DFT results

GGA-PBEsol predicts that a Sr atom occupying a K lattice site ($\mathrm{Sr_{K}}$) in CsK$_{2}$ScP$_{2}$O$_{8}$ [No. 164] (1 out of 4) (remark: doubtful) has a net spin magnetisation per cell of 1 μB.